a Pb(111) coating on Ca-terminated CaZrO3(010) (orthorhombic perovskite type) was studied in r²SCAN+rVV10 (remark: this method failed a lab check: a work of adhesion's change between two substrates), where its work of interfacial separation per unit area equals 0.590 J/m^2, its metal–substrate work of adhesion Wa (not exceeding 2σ_metal) equals 0.589 J/m^2 and its equilibrium wetting angle θeq equals 74.5 degrees. SnGa2CdAs4 (I-4, #82) was studied in DFT (r2SCAN), where its calculated Eg equals 0.15 eV. Within r²SCAN+rVV10 with HSE06 band edges, the ZnGa2O4(111)/WSe2(0001) heterojunction is found to have a barrier height for holes going from ZnGa2O4 to WSe2 of -0.309 eV and a barrier height for electrons going from WSe2 to ZnGa2O4 of 2.69 eV. Zr5Ge3(10-10) on CdTe(110) was studied in r²SCAN+rVV10 (remark: this method failed a lab check: work of separation), where its interface separation energy equals 1.89 J/m^2. Within r²SCAN+rVV10, Zr(10-11) on RbTbS2(10-14) (remark: this method failed a lab check: work of separation) is found to have an interface separation energy of 1.24 J/m^2. cubic CdSe(111)A on Bi2Te3(0001) was studied in r²SCAN+rVV10, where its interface separation energy equals 0.348 J/m^2, its minimum interfacial distance equals 3.18 Å and its interface dipole (ID) equals 0.423 eV. monolayer PtTe2 on an Ir(100) electrode was studied in r²SCAN+rVV10 (remark: the sheet didn't stay whole), where its work of adhesion W_adh for rigid separation equals 2.21 J/m^2, its equilibrium interlayer distance deq equals 2.36 Å, its contact work function equals 5.75 eV and its vacuum level with the sheet relative to that without it equals -1.00 eV. Within r²SCAN+rVV10, Nb3Al2C(100) on Nb5N6(10-10) is found to have an interface separation energy of 3.83 J/m^2, a minimum interfacial distance of 1.90 Å and a ΔΦ (Nb3Al2C relative to Nb5N6) of 0.423 eV. Within r²SCAN+rVV10 with HSE06 band edges, an Au(110) contact on Ge3N4(10-10) (remark: this method failed a lab check: a barrier's change between two metals on one substrate) is found to have a φBn of 2.66 eV and a φBp of 1.16 eV. Within r²SCAN with HSE06 band edges, C49-TiSi2 on Si(001) (remark: this method failed a lab check: a barrier's change on adding atoms) is found to have a φBn of 0.532 eV and a φBp of 0.587 eV. Within HSE06 + SOC, Si0.46875Ge0.4375Sn0.09375/Si0.71875Ge0.28125 on Si0.875Sn0.125(001) is found to have a barrier height for electrons going from Si0.46875Ge0.4375Sn0.09375 to Si0.71875Ge0.28125 of -0.279 eV, a barrier height for holes going from Si0.46875Ge0.4375Sn0.09375 to Si0.71875Ge0.28125 of 0.330 eV, a calculated Eg(Si0.46875Ge0.4375Sn0.09375) of 0.753 eV and a calculated Eg(Si0.71875Ge0.28125) of 0.803 eV. Fm-3m ZrO2(111) on P-3m1 SrZn2As2(0001) was studied in r²SCAN+rVV10 with HSE06 band edges, where its barrier height for holes going from ZrO2 to SrZn2As2 equals -3.97 eV and its barrier height for electrons going from SrZn2As2 to ZrO2 equals -0.0612 eV. Sc2Cu2Ba4O9 (Fmmm, #69) was studied in DFT (r2SCAN), where its magnetic moment per atom equals 0.00 μ_B/atom. Sr2Nb2O7(010) on orthorhombic SrZrO3(010), coincidence cell 2 was studied in r²SCAN+rVV10, where its interface separation energy equals 1.17 J/m^2, its minimum interfacial distance equals 2.26 Å and its interface dipole (ID) equals 0.0490 eV. Within r²SCAN+rVV10 with HSE06 band edges, a Nb5N6(10-10) contact on SiO2(100) (P41212), coincidence cell 3 (remark: this method failed a lab check: a barrier's change between two metals on one substrate) is found to have a φBn of 2.94 eV and a φBp of 4.61 eV. the RbHgF3(110)/CdCN2(01-12) heterojunction was studied in r²SCAN+rVV10 with HSE06 band edges, where its barrier height for holes going from RbHgF3 to CdCN2 equals -1.36 eV and its barrier height for electrons going from CdCN2 to RbHgF3 equals -2.73 eV. Al(111) on MgBe2N2(0001), coincidence cell 4 was studied in r²SCAN+rVV10, where its minimum interfacial distance equals 2.20 Å and its interface dipole (ID) equals 1.80 eV. Within r²SCAN+rVV10, MgAl2Se4(0001) on ZnTe(110) is found to have an interface separation energy of 0.156 J/m^2, a minimum interfacial distance of 3.74 Å and an interface dipole (ID) of -0.0490 eV. bilayer TaS2Cl2 was studied in r²SCAN+rVV10, where its out-of-plane interlayer stiffness equals 47.1 GPa/nm, its ks equals 12.1 GPa/nm and its spacing between the closest atomic planes of the two layers equals 2.18 Å. TiC(100) on GdTaO4(11-1) was studied in r²SCAN+rVV10 (remark: this method failed a lab check: work of separation), where its interface separation energy equals 0.993 J/m^2. monolayer PdSe2 on Os(0001) was studied in r²SCAN+rVV10 (remark: the sheet didn't stay whole), where its work of adhesion W_adh for rigid separation equals 3.49 J/m^2, its equilibrium interlayer distance deq equals 2.17 Å, its contact work function equals 5.42 eV and its vacuum level with the sheet relative to that without it equals -0.172 eV. Al(100) on Ti2N(111) was studied in r²SCAN+rVV10, where its interface separation energy equals 3.44 J/m^2, its minimum interfacial distance equals 1.99 Å and its ΔΦ (Al relative to Ti2N) equals -0.0108 eV. Within r²SCAN+rVV10 with HSE06 band edges, a Rh(100) contact on AgLaOS(001) (remark: this method failed a lab check: a barrier's change between two metals on one substrate) is found to have a φBn of 0.192 eV and a φBp of 2.20 eV. SmSF(001) on Lu2WO6(100) was studied in r²SCAN+rVV10, where its interface separation energy equals 1.05 J/m^2, its minimum interfacial distance equals 2.37 Å and its interface dipole (ID) equals 0.981 eV.